DFT results

| Formula | Symmetry | System | Theory | Remark | Result |
|---|---|---|---|---|---|
| RhFeNi2O6 | R3 | neutral Fe on the Rh site (Fe_{Rh}), simulation box of 40 atoms | r2SCAN | - | net spin moment of the cell 33 μB; largest spin moment on one atom 3.964 μB |
| LiTl4F5 | I4/m | O-on-F substitution (O_{F}) (2-fold site), substituted fraction x = 1/15 | PBEsol | doubtful: the moment doesn't fit the electron count, so bands are partly filled on this k-mesh | net spin moment of the cell 0.704 μB; largest spin moment on one atom 0.220 μB |
| TiIrZnGa | F-43m | Sn-on-Ga substitution (Sn_{Ga}), substituted fraction x = 1/8 | LDA | doubtful | net spin moment of the cell 0.153 μB; largest spin moment on one atom 0.011 μB |
| M'-LuTaO4 | P2/c | neutral Ta vacancy defect (Vac_{Ta}), simulation box of 24 atoms | r2SCAN | - | net spin moment of the cell 5 μB; largest spin moment on one atom 0.964 μB |
| GdSnO | P4/nmm | neutral Gd vacancy defect (Vac_{Gd}), simulation box of 24 atoms | r2SCAN+SOC | - | net spin moment of the cell 48.2 μB; largest spin moment on one atom 6.722 μB; largest orbital moment on one atom, in size 0.003 μB |
| Li2O | P42/mnm | P substituting for O, 1 in 8 | PBEsol+SOC | doubtful: the moment doesn't fit the electron count, so bands are partly filled on this k-mesh | net spin moment of the cell 0.647 μB; largest spin moment on one atom 0.207 μB; largest orbital moment on one atom, in size 0.001 μB |
| AsSeCl | - | neutral Cl vacancy defect (Vac_{Cl}) in a sheet, simulation box of 36 atoms | HSEsol | doubtful | net spin moment of the cell 1 μB |
| ordered AlTeCl0.5I0.5 | Cm | Ti-on-Al substitution (Ti_{Al}) (next to 1 Cl), substituted fraction x = 1/12 | LDA | - | net spin moment of the cell 1 μB; largest spin moment on one atom 0.839 μB |
| YPSe4 | P-1 | Cl substituting for Se (site 1 of 4), 1 in 16 | LDA | - | net spin moment of the cell 1 μB; largest spin moment on one atom 0.333 μB |
| ordered Mg0.75Zn0.25O | P-43m | Cu-on-Zn substitution (Cu_{Zn}), substituted fraction x = 1/4 | PBEsol | - | net spin moment of the cell 1 μB; largest spin moment on one atom 0.593 μB |
| Al4NP2As | Pmm2 | neutral N vacancy, 32-atom cell | HLE17 | - | net spin moment of the cell 0.992 μB; largest spin moment on one atom 0.079 μB |
| Ag2MnGeS4 | I-4 | neutral Cu interstitial, 32-atom cell | HSE06 | doubtful | net spin moment of the cell 0.000 μB; largest spin moment on one atom 4.417 μB |